Computed values

gaseous AuCl2, name: gold dichloride | B2GP-PLYP-D3(BJ)//ωB97X-D3(BJ) (remark: not checked against measurements) | vertical ionization potential 10.91 eV | electron affinity at the fixed neutral geometry 4.38 eV | adiabatic EA 4.47 eV | anion VDE 4.66 eV
gaseous Pt(CO)2(SMe2), name: dicarbonyl(dimethyl sulfide)platinum | ωB97M-V//ωB97X-D3(BJ) (remark: not checked against measurements) | vertical ionization potential 8.10 eV | AIE 7.29 eV | electron affinity at the fixed neutral geometry 0.17 eV | adiabatic EA 0.32 eV | anion VDE 0.55 eV
gaseous CHClI, name: chloroiodomethyl radical | CCSD(T)//ωB97X-D3(BJ) (remark: not checked against measurements) | vertical ionization potential 8.07 eV | electron affinity at the fixed neutral geometry 0.65 eV | adiabatic EA 1.69 eV | anion VDE 2.62 eV
gaseous GeCl2(OH)2, name: dichlorodihydroxygermane | ωB97M-V//ωB97X-D3(BJ) (remark: not checked against measurements) | vertical ionization potential 11.92 eV | AIE 11.15 eV | adiabatic EA 1.37 eV | anion VDE 3.46 eV